Computed values

Formula; Method; Remark; Insulator density [g/cm³]; Insulator's optical permittivity
a-Ta0.6Al0.4O2.1/SiGe heterojunction; r²SCAN; "a learned potential made the glass; this method failed its lab check"; 5.587; 3.299
amorphous Zn0.8La0.2O1.1 on monolayer MoSe2; r²SCAN; "a learned potential made the glass; this method failed its lab check"; 5.590; 4.070
amorphous B0.8Si0.2O1.6 on Si3Ge; r²SCAN; "a learned potential made the glass; this method failed its lab check"; 1.681; 1.969
a-Nd0.5Zn0.5O0.91N0.23/single-layer WSe2 heterojunction; r²SCAN; "a learned potential made the glass; this method failed its lab check"; 6.185; 4.649